Within PBEsol, a neutral gallium vacancy (V_Ga) (next to 4 P) in Ga2In3P4As (Cm, #8) (30-atom cell, from the pure elements) (remark: doubtful) is found to have a defect formation energy of 4.07 eV. Within r²SCAN, a neutral lithium-on-sodium antisite defect (Li_Na) in NbTaLiNaO6 (R3, #146) (40-atom cell, from the pure elements) (remark: doubtful: it includes the strain energy of another functional's geometry) is found to have a defect formation energy of -0.24 eV.